Simulation summary

bare CoSi2(111), ending in a Si-Co-Si trilayer, surface Co atom (bonded to 7 Si, and to 2 C of the adsorbate; 0.4 Å below the adsorbate-free surface's top heavy atom) beside intact adsorbed CpH, coverage 0.91 per nm² / RPBE ΔSCF on r²SCAN+rVV10 geometries (remark: its lab check passed, but had no case like this; its calibration, in a metal, may not carry over) / Co 2p3/2 BE (vs. E_F, one-point calibration to experiment) 778.51 eV
clean Co(0001), surface Co atom (bonded to 9 Co, and to Cl of the adsorbate; level with the adsorbate-free surface's top heavy atom; one of 2 alike) beside reacted ClF3 (split into Cl (on Co) and 3 × F (on Co)), surface coverage 1.19 nm⁻² / PBEsol ΔSCF on r²SCAN+rVV10 geometries (remark: its lab check passed, but had no case like this; its calibration, in a metal, may not carry over; other products may be lower; about the mean of a spin-split line) / Co 2p3/2 BE (vs. E_F, one-point calibration to experiment) 778.09 eV